* Ba3FeNb2O9 (C2/m, monoclinic): r2SCAN+U magnetic moment per atom 0.00 μB per atom
* MnPd9Sb2 (P4/mmm): DFT-r2SCAN magnetic moment per atom 0.00 μB per atom
* K3CrPu2S6 (C2/m, monoclinic): DFT-r2SCAN magnetic moment per atom 1.08 μB per atom
* Ti8VBi2 (C2/m, monoclinic): DFT-r2SCAN magnetic moment per atom 0.00 μB per atom
* MgCoIr (Imma, orthorhombic): DFT-r2SCAN magnetic moment per atom 0.00 μB per atom
* Th3Al2 (P4/mbm, tetragonal): DFT-r2SCAN magnetic moment per atom 0.00 μB per atom
* K4Cu3O6 (C2/m, monoclinic): DFT-r2SCAN magnetic moment per atom 0.08 μB per atom
* CuSeO4 (C2/c, monoclinic): r2SCAN+U magnetic moment per atom 0.17 μB per atom
* CaFeBN (P4/nmm, tetragonal): DFT-r2SCAN magnetic moment per atom 0.49 μB per atom
* Li2PuBr6 (P-31m, trigonal): r2SCAN+rVV10 magnetic moment per atom 0.44 μB per atom
* Cs2VI2Cl4 (Immm, orthorhombic): r2SCAN+U+rVV10 magnetic moment per atom 0.11 μB per atom
* NiCoTe2 (Ibam, orthorhombic): r2SCAN+rVV10 magnetic moment per atom 0.00 μB per atom
* Na2NpSbSe4 (P2/m): r2SCAN+rVV10 magnetic moment per atom 0.00 μB per atom
* Na3PaHf2S6 (C2/m): DFT-r2SCAN magnetic moment per atom 0.00 μB per atom
* FrPu2F8 (C2/m, monoclinic): DFT-r2SCAN magnetic moment per atom 0.82 μB per atom
* La6CoRhIn2 (P-1): DFT-r2SCAN magnetic moment per atom 0.00 μB per atom